{"formula": "V₂HfN₃", "sg": "P6̄m2", "xc": "PBEsol", "resistivity at 300 K [μΩ cm]": 31}
{"formula": "Ga₂AuPt₃Mg₄", "sg": "C2", "case": "biaxially strained by +2% in the (001) plane", "xc": "r²SCAN", "lattice constant a [Å]": 9.043, "lattice constant b [Å]": 5.591, "lattice constant c [Å]": 8.178, "density [g/cm³]": 9.346, "mean distance to the nearest neighbour [Å]": 2.614, "shortest distance from Mg to its first shell of neighbours [Å]": 2.785}
{"formula": "AlB4N5", "sg": "Imm2", "xc": "GFN1-xTB (tight binding)", "bulk modulus [GPa]": 298}
{"formula": "half-Heusler IrTiSb", "case": "P = 2 GPa", "xc": "SevenNet-0 (machine-learned potential)", "remark": "without LO-TO splitting", "highest zone-center phonon frequency [cm⁻¹]": 187}
{"formula": "Ca2ZnTe3", "sg": "P6322", "xc": "AM05", "highest zone-centre vibration of the computed cell [cm⁻¹]": 249.8}
{"formula": "ordered LiZnAs₀.₂₅P₀.₇₅", "sg": "Cm", "xc": "vdW-DF2", "formation energy [eV per atom]": -0.5}
{"formula": "Cu3Au-type SnNi₃", "xc": "r2SCAN+rVV10", "formation energy [eV per atom]": -0.2, "lab value": "SnNi3 (P63/mmc): formation enthalpy = -97.3 kJ/mol (298 K)"}
{"formula": "RbB₃S₅", "sg": "P1", "case": "lattice fixed to that of KB₃S₅", "xc": "r²SCAN", "static dielectric constant": 6}
{"formula": "Pt5S3Se5Te2", "sg": "P3m1", "xc": "HSE06+D3(BJ)", "remark": "doubtful: it relaxed to a cell whose proportions differ from the given one's by over 8%", "density of states within about 0.4 eV of the Fermi level [states/eV per atom]": 0.187, "shear modulus (Hill average) [GPa]": 47.11, "Young's modulus (Hill average) [GPa]": 115.0, "elastic constant C11 [GPa]": 223.0, "elastic constant C12 [GPa]": 66.10, "elastic constant C13 [GPa]": 49.51}
{"formula": "eta-Sn₄Au", "sg": "Ccce", "case": "biaxially strained by +1.6% in the (010) plane", "xc": "r2SCAN-L", "computed band gap [eV]": 0.0}
{"formula": "BiMg₂S", "sg": "R3̄m", "xc": "HSE06", "remark": "without LO-TO splitting", "highest zone-center phonon frequency [cm⁻¹]": 318}
{"formula": "AlTlCu₂SeS₃", "sg": "P1", "xc": "SevenNet-l3i5 (machine-learned potential)", "formation energy [eV per atom]": -0.5}
{"formula": "Cd4ZnS4Te", "sg": "I-4m2", "xc": "r2SCAN+D3(BJ)-ATM", "mean electron effective mass [electron masses]": 0.14}
{"formula": "Ga₃Co₄Mn", "sg": "R3̄m", "case": "biaxially strained by -1.2% in the (0001) plane", "xc": "SevenNet-0 (machine-learned potential)", "lowest optical phonon at the zone centre (negative if imaginary) [cm⁻¹]": 111.0}
{"formula": "InZnCu", "sg": "F4̄3m", "xc": "HSE06", "remark": "without LO-TO splitting", "highest zone-center phonon frequency [cm⁻¹]": 175}
{"formula": "Ge₁₃C", "sg": "I4̄m2", "case": "biaxially strained by +2% in the (001) plane", "xc": "PBEsol", "density of states within about 0.4 eV of the Fermi level [states/eV per atom]": 0.122, "energy relative to the unstrained cell [meV/atom]": 6.565, "mean in-plane stress, positive in tension [GPa]": 2.365}
{"formula": "SnInSb", "sg": "P3m1", "xc": "r²SCAN", "density of states within about 0.4 eV of the Fermi level [states/eV per atom]": 0.356}
{"formula": "ScAgCuSi", "sg": "F-43m", "xc": "HSE06", "density of states within about 0.2 eV of the Fermi level [states/eV per atom]": 0.249, "mean Fermi velocity [10⁵ m/s]": 8.936}
{"formula": "PtSnS₄", "sg": "Imma", "xc": "PET-OMAD-S (machine-learned potential)", "volume [Å³ per atom]": 22}
{"formula": "GaIn₂Ag₃O₆", "sg": "C2/m", "xc": "r²SCAN", "lowest optical phonon at the zone centre (negative if imaginary) [cm⁻¹]": 61.72}
{"formula": "Sc2Ru3Sn", "sg": "P-3m1", "xc": "rev-vdW-DF2", "computed band gap [eV]": 0.0}
{"formula": "Lu₂MgO₄", "sg": "Fd3̄m", "xc": "PBEsol", "remark": "without LO-TO splitting", "highest zone-center phonon frequency [cm⁻¹]": 573}
{"formula": "TiTeSe₂S₂", "sg": "P1̄", "case": "biaxially strained by +2.4% in the (100) plane", "xc": "HSE06+D3(BJ)", "volume [Å³ per atom]": 23}
{"formula": "ZnPt₃CaSr", "sg": "R3m", "case": "uniaxial ε_[11̄00] = +1.5%, ε_⊥ = 0", "xc": "MACE-MPA-0 (machine-learned potential)", "energy relative to the unstrained cell [meV/atom]": 2.133, "uniaxial stress, positive in tension [GPa]": 2.269}